DFT results

Task: estimate the r2SCAN+SOC result for IrIn3 [Pnma] (r2SCAN structure, axes c < a < b).
Answer: Sharvin conductance per unit area through the (001) plane 0.315 ×10¹⁵ S/m², Sharvin conductance per unit area through the (100) plane 0.309 ×10¹⁵ S/m², Sharvin conductance per unit area through the (010) plane 0.311 ×10¹⁵ S/m², Sharvin conductance per unit area through the (110) plane 0.295 ×10¹⁵ S/m², Sharvin conductance per unit area through the (101) plane 0.302 ×10¹⁵ S/m² and Sharvin conductance per unit area through the (011) plane 0.305 ×10¹⁵ S/m²

Q: What does GGA-PBEsol give for MoCoB [Pnma] (r2SCAN structure, axes b < a < c)?
A: The Sharvin conductance per unit area through the (111) plane is 0.244 ×10¹⁵ S/m².

Q: What does GGA-PBEsol give for Li2AgSn [Fm-3m, no. 225] (r2SCAN structure) (remark: the lattice has imaginary phonons at 295 K in one or more functionals)?
A: The Sharvin conductance per unit area through the (001) plane is 0.703 ×10¹⁵ S/m², the Sharvin conductance per unit area through the (110) plane is 0.739 ×10¹⁵ S/m² and the Sharvin conductance per unit area through the (111) plane is 0.751 ×10¹⁵ S/m².

Task: estimate the GGA-PBEsol result for Ti2ReB2 [P4/mbm, no. 127] (r2SCAN structure).
Answer: Sharvin conductance per unit area through the (001) plane 0.613 ×10¹⁵ S/m², Sharvin conductance per unit area through the (100) plane 0.330 ×10¹⁵ S/m², Sharvin conductance per unit area through the (110) plane 0.312 ×10¹⁵ S/m², Sharvin conductance per unit area through the (101) plane 0.551 ×10¹⁵ S/m² and Sharvin conductance per unit area through the (111) plane 0.506 ×10¹⁵ S/m²